Computed values

* zinc-blende AlP (F-43m), interstitial F, charge -1: r2SCAN + T-matrix (remark: not checked against measurements; the defect's scattering is probably a little low; a charged defect's resonance can depend on the cell's size; rough, as an atom is too loosely held to be harmonic) lowest phonon resonance frequency (sharp or broad resonance) in the scattering phase shifts 1.8 THz